We ran r2SCAN on C54 TiSi2 in Fddd (+1.5% shear strain between [100] and [001]) and found that its average nearest-neighbor distance is 2.526 Å, its shortest bond length from Ti to its first coordination sphere is 2.539 Å and its longest Ti–X distance (X = first-shell neighbor) is 2.781 Å. We ran PBEsol on FeMn2Te4 in C2/m and found that its density is 7.727 g cm⁻³, its average nearest-neighbor distance is 2.619 Å, its a-axis length is 12.81 Å, its b is 3.959 Å, its unit cell dimension c is 6.687 Å and its β (conventional cell) is 121.0 degrees. When CaSn₂S₃ in #164 is calculated with PBEsol, the bulk modulus is 61 GPa. When Cu4Zn2SiGeS8 in C2 (+1% uniaxial strain along [010]) is calculated with BEEF-vdW, the computed smallest valence-to-conduction band gap at the same k-point is 1.106 eV. When MnFe5CoNi in Immm (+1.5% biaxial strain in the (001) plane) is calculated with MEAM (force field), the strain energy per atom is 2.426 meV per atom and the mean in-plane normal stress in the tension-positive convention is 2.268 GPa. When Tl₄SnSe₈ in #160 is calculated with r2SCAN, the cell volume per atom is 29.4 Å³ per atom. We ran PBEsol+DMFT on VSn₄Te₁₀ in #164 (-3% uniaxial strain along [11-20], other dimensions held) and found that its largest long-lived d-shell local moment in the paramagnetic state is 2.364 Bohr magnetons, its largest instantaneous d-shell moment m_inst is 2.728 Bohr magnetons and its QP mass enhancement is 1.979. When SrMg6Zn4 in P-6m2 is calculated with OFR2, the electronic DOS in a window of about ±0.4 eV centered on the Fermi energy is 0.377 states/eV per atom. When C₂H₈ZnN₂O₄Te₂ in #14 (at 8 GPa) is calculated with LDA (remark: doubtful), the harmonic average of the effective mass of holes over crystal directions is 0.783 m₀. We ran PBE0 on Tl₂YBiS₄ in #10 (on the lattice of K2YBiS4) and found that its computed smallest valence-to-conduction band gap at the same k-point is 2.389 eV. We ran BLYP on ZnSnBr₆ in #148 and found that its formation energy is -0.71 eV/atom. When Sc₄VP₅ in #71 is calculated with PBEsol, the magnetic moment is 0.11 μB/atom.